First-principles data

Within r2SCAN+rVV10, clean NiAl(110) with adsorbed SiH4 (molecular adsorbate, areal density 1.08 nm⁻²) (remark: partly dissociated, with a bond stretched by over 18%) is found to have a shortest bond from adsorbate Si to surface Ni of 2.30 Å, a shortest bond from adsorbate H to surface Ni of 1.54 Å and a largest change in Si-H bond length on adsorption of 0.293 Å.

Si3H8/NiSi(010) (Ni/Si-terminated, axis convention b < a < c) was studied in rev-vdW-DF2 (remark: an adsorbate has partly split; some starts fell apart, so it may be short-lived), where its shortest bond from adsorbate Si to surface Ni equals 2.30 Å, its shortest bond from adsorbate H to surface Ni equals 1.62 Å, its longest Si-H bond length within the adsorbate equals 1.66 Å and its longest Si-Si bond length within the adsorbate equals 2.79 Å.

Within rev-vdW-DF2, SiH3CH3 adsorbed on Ni-terminated δ-Ni2Si(100) (axes b < a < c) is found to have a shortest bond from adsorbate Si to surface Ni of 2.36 Å, a shortest bond from adsorbate H to surface Ni of 1.52 Å, a C-H bond length within the adsorbate of 1.10 Å, a C-Si bond length within the adsorbate of 1.88 Å and a longest Si-H bond length within the adsorbate of 1.80 Å.